Compound & Symmetry & Theory & Volume [Å³ per atom] \\
\hline
Rb2P2S6 & Immm & r2SCAN+rVV10 & 26.6 \\
YB$_2$C & Pbam, No. 55 & r²SCAN & 10.8 \\
KNa$_2$Cu$_3$P$_2$ & R-3m, No. 166 & r²SCAN & 19.4 \\
Na2ZnAc2S5 & P63mc & r2SCAN+rVV10 & 25.7 \\